Calculated properties

compound & space group & case & functional & remark & result \\
\hline
Os & P6$_{3}$/mmc & suspended (0001)-oriented film, 0.65 nm in thickness,, 3 atomic layers thick, top surface covered by an ordered fluorine overlayer at 7.7 atoms nm⁻², T = 300 K, current ∥ [11$\bar{2}$0] & PBEsol + non-self-consistent spin-orbit coupling on rescaled r²SCAN geometries & not checked against measurements & width-normalised Sharvin conductance G$_{Sh}$/W 7.85 G₀/nm; ballistic conductance per unit area 0.942 ×10¹⁵ S/m²; ballistic conductance per area normalized to the bulk value 0.835; relative conductivity σ/σ$_{bulk}$ (constant-τ approximation, same τ for both) 0.692; ballistic conductance normalised by that of the bare film for the same transport direction 0.647 \\
Ru$_{2}$Al$_{3}$ & I4/mmm & suspended (110)-oriented film, 0.44 nm in thickness,, number of atomic layers: 2, T: 300 K, transport axis: [1$\bar{1}$0] & RPBE on rescaled r²SCAN geometries & not checked against measurements; functionals differ widely on its moments & width-normalised Sharvin conductance G$_{Sh}$/W 4.99 G₀/nm; ballistic conductance per unit area 0.878 ×10¹⁵ S/m²; ballistic conductance per area normalized to the bulk value 1.75; relative conductivity σ/σ$_{bulk}$ (constant-τ approximation, same τ for both) 1.17 \\
ZrSi$_{2}$ & Cmcm & suspended (010)-oriented film, 0.99 nm in thickness,, 6 atomic layers thick, terminated on each side by Si 2.14 Å above the next Zr plane before relaxation, current in the [001] direction at 300 K & r2SCAN meta-GGA & not checked against measurements & G$_{ball}$/W (ΔE$_{F}$ = -0.2 eV) 10.5 G₀/nm; G$_{ball}$/W (ΔE$_{F}$ = -0.1 eV) 11.3 G₀/nm; G$_{ball}$/W (ΔE$_{F}$ = +0.1 eV) 9.14 G₀/nm; G$_{ball}$/W (ΔE$_{F}$ = +0.2 eV) 7.68 G₀/nm \\
W$_{2}$N & I4$_{1}$/amd & suspended (101)-oriented film, 0.75 nm in thickness,, [1$\bar{1}$$\bar{1}$] transport at 300 K, slab of 12 atomic layers with two tungsten-terminated surfaces, each cleaved 0.94 Å above the subsurface N/W layer & PBEsol + non-self-consistent spin-orbit coupling on rescaled r²SCAN geometries & not checked against measurements; functionals differ widely on its moments & G$_{ball}$/W (ΔE$_{F}$ = -0.2 eV) 3.83 G₀/nm; G$_{ball}$/W (ΔE$_{F}$ = -0.1 eV) 3.75 G₀/nm; G$_{ball}$/W (ΔE$_{F}$ = +0.1 eV) 4.31 G₀/nm; G$_{ball}$/W (ΔE$_{F}$ = +0.2 eV) 2.74 G₀/nm \\
VSi2 & P6222 & free-standing 1.48 nm thick (0001) film, 7 atomic layers, 300 K, current along [10-10] & RPBE on rescaled r²SCAN geometries & not checked against measurements & G$_{ball}$/W (ΔE$_{F}$ = -0.2 eV) 6.43 G₀/nm; G$_{ball}$/W (ΔE$_{F}$ = -0.1 eV) 6.17 G₀/nm; G$_{ball}$/W (ΔE$_{F}$ = +0.1 eV) 6.14 G₀/nm; G$_{ball}$/W (ΔE$_{F}$ = +0.2 eV) 6.06 G₀/nm \\
OsSi & Pm-3m & free-standing 2.97 nm thick (111) film, 35 atomic layers, both faces Si-terminated, 300 K, current along [10-1] & RPBE on rescaled r²SCAN geometries & not checked against measurements & width-normalised Sharvin conductance G$_{Sh}$/W 15.4 G₀/nm; ballistic conductance per unit area 0.397 ×10¹⁵ S/m²; ballistic conductance per area normalized to the bulk value 0.826; relative conductivity σ/σ$_{bulk}$ (constant-τ approximation, same τ for both) 0.563 \\
NbP & I41md & free-standing 0.67 nm thick (100) film, 4 atomic layers, with 2.6 O atoms/nm² adsorbed in an ordered layer on the top face, 300 K, current along [001] & PBEsol + non-self-consistent spin-orbit coupling on rescaled r²SCAN geometries & not checked against measurements; functionals differ widely on its moments & width-normalised Sharvin conductance G$_{Sh}$/W 1.90 G₀/nm; ballistic conductance per unit area 0.221 ×10¹⁵ S/m²; ballistic conductance per area normalized to the bulk value 8.88; relative conductivity σ/σ$_{bulk}$ (constant-τ approximation, same τ for both) 6.97; ballistic conductance normalised by that of the bare film for the same transport direction 0.827 \\
Os$_{2}$Al$_{3}$ & I4/mmm & suspended (001)-oriented film, 2.12 nm in thickness,, 15 atomic layers thick, terminated on each side by Al 1.26 Å above the next Os plane before relaxation, current in the [010] direction at 300 K & r2SCAN meta-GGA & not checked against measurements & G$_{ball}$/W (ΔE$_{F}$ = -0.2 eV) 18.3 G₀/nm; G$_{ball}$/W (ΔE$_{F}$ = -0.1 eV) 15.8 G₀/nm; G$_{ball}$/W (ΔE$_{F}$ = +0.1 eV) 12.8 G₀/nm; G$_{ball}$/W (ΔE$_{F}$ = +0.2 eV) 11.9 G₀/nm \\
HfN & Fm-3m & free-standing 2.25 nm thick (100) film, 10 atomic layers, 300 K, current along [001] & PBEsol + non-self-consistent spin-orbit coupling on rescaled r²SCAN geometries & not checked against measurements & G$_{ball}$/W (ΔE$_{F}$ = -0.2 eV) 26.2 G₀/nm; G$_{ball}$/W (ΔE$_{F}$ = -0.1 eV) 26.4 G₀/nm; G$_{ball}$/W (ΔE$_{F}$ = +0.1 eV) 27.7 G₀/nm; G$_{ball}$/W (ΔE$_{F}$ = +0.2 eV) 27.6 G₀/nm \\
TaN & P-6m2 & free-standing 1.3 nm thick (0001) film, 9 atomic layers, both faces Ta-terminated, with 6.7 H atoms/nm² adsorbed in an ordered layer on the top face, 300 K, current along [1-100] & r2SCAN meta-GGA & not checked against measurements; a slightly lower magnetic state may exist & width-normalised Sharvin conductance G$_{Sh}$/W 4.86 G₀/nm; ballistic conductance per unit area 0.290 ×10¹⁵ S/m²; ballistic conductance per area normalized to the bulk value 8.11; relative conductivity σ/σ$_{bulk}$ (constant-τ approximation, same τ for both) 6.62 \\
Pd2Al3 & P-3m1 & free-standing 0.63 nm thick (11-20) film, 3 atomic layers, 300 K, current along [0001] & PBEsol + non-self-consistent spin-orbit coupling on rescaled r²SCAN geometries & not checked against measurements & G$_{ball}$/W (ΔE$_{F}$ = -0.2 eV) 5.98 G₀/nm; G$_{ball}$/W (ΔE$_{F}$ = -0.1 eV) 6.27 G₀/nm; G$_{ball}$/W (ΔE$_{F}$ = +0.1 eV) 5.40 G₀/nm; G$_{ball}$/W (ΔE$_{F}$ = +0.2 eV) 4.77 G₀/nm \\
Co & P63/mmc & free-standing 1.84 nm thick (11-20) film, 15 atomic layers, 300 K, current along [0001] & RPBE on rescaled PBEsol geometries & not checked against measurements; a lower magnetic state may have been missed & width-normalised Sharvin conductance G$_{Sh}$/W 25.2 G₀/nm; ballistic conductance per unit area 1.04 ×10¹⁵ S/m²; ballistic conductance per area normalized to the bulk value 0.775; relative conductivity σ/σ$_{bulk}$ (constant-τ approximation, same τ for both) 0.786; percentage of ballistic conductance carried by majority-spin electrons 40 % \\
Nb$_{3}$Al & Pm$\bar{3}$n & suspended (111)-oriented film, 0.64 nm in thickness,, 9 atomic layers, Al-terminated on both sides, T = 300 K, transport along [10$\bar{1}$] & RPBE on rescaled r²SCAN geometries & not checked against measurements & width-normalised Sharvin conductance G$_{Sh}$/W 3.40 G₀/nm; ballistic conductance per unit area 0.410 ×10¹⁵ S/m²; ballistic conductance per area normalized to the bulk value 0.414; relative conductivity σ/σ$_{bulk}$ (constant-τ approximation, same τ for both) 0.336 \\
Al$_{2}$Sc & Fd$\bar{3}$m & suspended (100)-oriented film, 0.5 nm in thickness,, N = 5 layers, Al-terminated both sides, T = 300 K, current along the better-conducting in-plane <110> axis & RPBE on rescaled r²SCAN geometries & not checked against measurements & width-normalised Sharvin conductance G$_{Sh}$/W 3.50 G₀/nm; ballistic conductance per unit area 0.532 ×10¹⁵ S/m²; ballistic conductance per area normalized to the bulk value 0.998; relative conductivity σ/σ$_{bulk}$ (constant-τ approximation, same τ for both) 1.61 \\
TiSi$_{2}$ & Fddd & suspended (001)-oriented film, 2.98 nm in thickness,, a < b < c setting, 14 atomic layers thick, ordered F adlayer on the top surface at 5.1 atoms/nm², T = 300 K, transport along [100] & PBEsol on rescaled r²SCAN geometries & not checked against measurements & G$_{ball}$/W (ΔE$_{F}$ = -0.2 eV) 23.8 G₀/nm; G$_{ball}$/W (ΔE$_{F}$ = -0.1 eV) 22.5 G₀/nm; G$_{ball}$/W (ΔE$_{F}$ = +0.1 eV) 18.9 G₀/nm; G$_{ball}$/W (ΔE$_{F}$ = +0.2 eV) 18.6 G₀/nm \\
Rh & Fm$\bar{3}$m & suspended (110)-oriented film, 2.96 nm in thickness,, number of atomic layers: 22, T: 300 K, transport axis: [1$\bar{1}$0] & PBEsol on rescaled r²SCAN geometries & not checked against measurements; functionals differ widely on its moments & G$_{ball}$/W (ΔE$_{F}$ = -0.2 eV) 63.4 G₀/nm; G$_{ball}$/W (ΔE$_{F}$ = -0.1 eV) 64.7 G₀/nm; G$_{ball}$/W (ΔE$_{F}$ = +0.1 eV) 68.0 G₀/nm; G$_{ball}$/W (ΔE$_{F}$ = +0.2 eV) 71.6 G₀/nm \\
TaSi$_{2}$ & P6$_{2}$22 & suspended (0001)-oriented film, 1.75 nm in thickness,, number of atomic layers: 8, T: 300 K, transport axis: [10$\bar{1}$0] & PBEsol on rescaled r²SCAN geometries & not checked against measurements & G$_{ball}$/W (ΔE$_{F}$ = -0.2 eV) 8.76 G₀/nm; G$_{ball}$/W (ΔE$_{F}$ = -0.1 eV) 10.0 G₀/nm; G$_{ball}$/W (ΔE$_{F}$ = +0.1 eV) 10.0 G₀/nm; G$_{ball}$/W (ΔE$_{F}$ = +0.2 eV) 10.2 G₀/nm \\
Cu$_{2}$Al$_{3}$ & P$\bar{3}$m1 & suspended (10$\bar{1}$0)-oriented film, 0.78 nm in thickness,, 7 atomic layers, Al-terminated on both sides, T = 300 K, transport along [0001] & PBEsol on rescaled r²SCAN geometries & not checked against measurements & G$_{ball}$/W (ΔE$_{F}$ = -0.2 eV) 5.08 G₀/nm; G$_{ball}$/W (ΔE$_{F}$ = -0.1 eV) 5.13 G₀/nm; G$_{ball}$/W (ΔE$_{F}$ = +0.1 eV) 5.27 G₀/nm; G$_{ball}$/W (ΔE$_{F}$ = +0.2 eV) 4.91 G₀/nm \\
Mo2N & I41/amd & free-standing 0.21 nm thick (100) film, 1 atomic layer, 300 K, current along [001] & r2SCAN meta-GGA & not checked against measurements; magnetic here, unlike the bulk, perhaps spuriously & G$_{ball}$/W (ΔE$_{F}$ = -0.2 eV) 2.83 G₀/nm; G$_{ball}$/W (ΔE$_{F}$ = -0.1 eV) 3.16 G₀/nm; G$_{ball}$/W (ΔE$_{F}$ = +0.1 eV) 1.91 G₀/nm; G$_{ball}$/W (ΔE$_{F}$ = +0.2 eV) 1.01 G₀/nm \\
Al3Ir & P63/mmc & free-standing 0.39 nm thick (0001) film, 3 atomic layers, both faces Al-terminated and cut 1.32 Å above the next Al/Ir layer, 300 K, current along [1-100] & r2SCAN meta-GGA & not checked against measurements; magnetic here, unlike the bulk, perhaps spuriously; another spin state competes & G$_{ball}$/W (ΔE$_{F}$ = -0.2 eV) 2.25 G₀/nm; G$_{ball}$/W (ΔE$_{F}$ = -0.1 eV) 2.80 G₀/nm; G$_{ball}$/W (ΔE$_{F}$ = +0.1 eV) 2.58 G₀/nm; G$_{ball}$/W (ΔE$_{F}$ = +0.2 eV) 2.47 G₀/nm \\
Ta2N & P-3m1 & free-standing 1.24 nm thick (10-10) film, 14 atomic layers, both faces Ta-terminated and cut 0.89 Å above the next Ta layer, 300 K, current along [0001] & r2SCAN meta-GGA & not checked against measurements; magnetic here, unlike the bulk, perhaps spuriously; functionals differ widely on its moments & width-normalised Sharvin conductance G$_{Sh}$/W 10.0 G₀/nm; ballistic conductance per unit area 0.623 ×10¹⁵ S/m²; ballistic conductance per area normalized to the bulk value 0.674; relative conductivity σ/σ$_{bulk}$ (constant-τ approximation, same τ for both) 0.363; percentage of ballistic conductance carried by majority-spin electrons 48 % \\
AuAl$_{2}$ & Fm$\bar{3}$m & suspended (111)-oriented film, 0.35 nm in thickness,, 3 atomic layers thick, terminated on each side by Al 0.87 Å above the next Au plane before relaxation, current in the [10$\bar{1}$] direction at 300 K & RPBE on rescaled r²SCAN geometries & not checked against measurements & G$_{ball}$/W (ΔE$_{F}$ = -0.2 eV) 4.54 G₀/nm; G$_{ball}$/W (ΔE$_{F}$ = -0.1 eV) 4.55 G₀/nm; G$_{ball}$/W (ΔE$_{F}$ = +0.1 eV) 4.38 G₀/nm; G$_{ball}$/W (ΔE$_{F}$ = +0.2 eV) 3.95 G₀/nm \\
NbAs & I4$_{1}$md & suspended (112)-oriented film, 1.81 nm in thickness,, asymmetric slab of 16 atomic layers, Nb-terminated top surface, T = 300 K, transport along [11$\bar{1}$] & RPBE on rescaled r²SCAN geometries & not checked against measurements; functionals differ widely on its moments & width-normalised Sharvin conductance G$_{Sh}$/W 3.56 G₀/nm; ballistic conductance per unit area 0.151 ×10¹⁵ S/m²; ballistic conductance per area normalized to the bulk value 4.74; relative conductivity σ/σ$_{bulk}$ (constant-τ approximation, same τ for both) 2.34; percentage of ballistic conductance carried by majority-spin electrons 53 % \\
Pt$_{2}$Si & I4/mmm & suspended (001)-oriented film, 1.29 nm in thickness,, 9 atomic layers, Si-terminated on both sides, T = 300 K, transport along [010] & RPBE on rescaled r²SCAN geometries & not checked against measurements & G$_{ball}$/W (ΔE$_{F}$ = -0.2 eV) 8.35 G₀/nm; G$_{ball}$/W (ΔE$_{F}$ = -0.1 eV) 7.72 G₀/nm; G$_{ball}$/W (ΔE$_{F}$ = +0.1 eV) 6.10 G₀/nm; G$_{ball}$/W (ΔE$_{F}$ = +0.2 eV) 6.52 G₀/nm \\
CoSi & P2$_{1}$3 & suspended (100)-oriented film, 1.75 nm in thickness,, 32 atomic layers, Co/Si termination on both surfaces, each cut 0.87 Å above the next Co/Si layer, ordered O adlayer on the top surface at 5.2 atoms/nm², T = 300 K, transport along the higher-conductance in-plane <100> direction & r2SCAN meta-GGA & not checked against measurements; magnetic here, unlike the bulk, perhaps spuriously & G$_{ball}$/W (ΔE$_{F}$ = -0.2 eV) 4.42 G₀/nm; G$_{ball}$/W (ΔE$_{F}$ = -0.1 eV) 3.25 G₀/nm; G$_{ball}$/W (ΔE$_{F}$ = +0.1 eV) 3.67 G₀/nm; G$_{ball}$/W (ΔE$_{F}$ = +0.2 eV) 4.25 G₀/nm \\
Mo$_{3}$Si & Pm$\bar{3}$n & suspended (100)-oriented film, 1.16 nm in thickness,, slab of 9 atomic layers with two Mo/Si-terminated surfaces, conduction at 300 K along the in-plane <100> axis of higher conductivity & PBEsol + non-self-consistent spin-orbit coupling on rescaled r²SCAN geometries & not checked against measurements & width-normalised Sharvin conductance G$_{Sh}$/W 12.2 G₀/nm; ballistic conductance per unit area 0.818 ×10¹⁵ S/m²; ballistic conductance per area normalized to the bulk value 1.02; relative conductivity σ/σ$_{bulk}$ (constant-τ approximation, same τ for both) 0.824 \\
OsAl & Pm$\bar{3}$m & suspended (111)-oriented film, 1.82 nm in thickness,, 21 atomic layers, Al-terminated on both sides, T = 300 K, transport along [10$\bar{1}$] & PBEsol on rescaled r²SCAN geometries & not checked against measurements & width-normalised Sharvin conductance G$_{Sh}$/W 19.4 G₀/nm; ballistic conductance per unit area 0.828 ×10¹⁵ S/m²; ballistic conductance per area normalized to the bulk value 0.604; relative conductivity σ/σ$_{bulk}$ (constant-τ approximation, same τ for both) 0.318 \\
Al3Zr & I4/mmm & free-standing 5.38 nm thick (001) film, D023 structure, 37 atomic layers, both faces Al-terminated and cut 2.14 Å above the next Al/Zr layer, 300 K, current along [110] & RPBE on rescaled r²SCAN geometries & not checked against measurements & width-normalised Sharvin conductance G$_{Sh}$/W 29.9 G₀/nm; ballistic conductance per unit area 0.426 ×10¹⁵ S/m²; ballistic conductance per area normalized to the bulk value 1.01; relative conductivity σ/σ$_{bulk}$ (constant-τ approximation, same τ for both) 0.942 \\
Ni$_{2}$Al$_{3}$ & P$\bar{3}$m1 & suspended (11$\bar{2}$0)-oriented film, 0.4 nm in thickness,, number of atomic layers: 2, T: 300 K, transport axis: [0001] & PBEsol on rescaled r²SCAN geometries & not checked against measurements & G$_{ball}$/W (ΔE$_{F}$ = -0.2 eV) 6.21 G₀/nm; G$_{ball}$/W (ΔE$_{F}$ = -0.1 eV) 6.31 G₀/nm; G$_{ball}$/W (ΔE$_{F}$ = +0.1 eV) 5.26 G₀/nm; G$_{ball}$/W (ΔE$_{F}$ = +0.2 eV) 4.92 G₀/nm \\
ScAl & Pm-3m & free-standing 0.72 nm thick (110) film, 3 atomic layers, 300 K, current along [1-10] & r2SCAN meta-GGA & not checked against measurements & G$_{ball}$/W (ΔE$_{F}$ = -0.2 eV) 5.95 G₀/nm; G$_{ball}$/W (ΔE$_{F}$ = -0.1 eV) 5.99 G₀/nm; G$_{ball}$/W (ΔE$_{F}$ = +0.1 eV) 5.12 G₀/nm; G$_{ball}$/W (ΔE$_{F}$ = +0.2 eV) 5.06 G₀/nm \\
MoP & P$\bar{6}$m2 & suspended (11$\bar{2}$0)-oriented film, 0.65 nm in thickness,, 4 atomic layers thick, top surface covered by an ordered chlorine overlayer at 5.6 atoms nm⁻², T = 300 K, current ∥ [0001] & PBEsol on rescaled r²SCAN geometries & not checked against measurements; functionals differ widely on its moments; the adsorbed atoms are so close that they probably repel and overlap & width-normalised Sharvin conductance G$_{Sh}$/W 5.06 G₀/nm; ballistic conductance per unit area 0.610 ×10¹⁵ S/m²; ballistic conductance per area normalized to the bulk value 0.804; relative conductivity σ/σ$_{bulk}$ (constant-τ approximation, same τ for both) 0.358; ballistic conductance normalised by that of the bare film for the same transport direction 0.898 \\
PtAl$_{2}$ & Fm$\bar{3}$m & suspended (100)-oriented film, 3.15 nm in thickness,, 21 atomic layers, Al-terminated on both sides, T = 300 K, transport along [001] & RPBE on rescaled r²SCAN geometries & not checked against measurements & G$_{ball}$/W (ΔE$_{F}$ = -0.2 eV) 33.2 G₀/nm; G$_{ball}$/W (ΔE$_{F}$ = -0.1 eV) 32.8 G₀/nm; G$_{ball}$/W (ΔE$_{F}$ = +0.1 eV) 32.1 G₀/nm; G$_{ball}$/W (ΔE$_{F}$ = +0.2 eV) 32.8 G₀/nm \\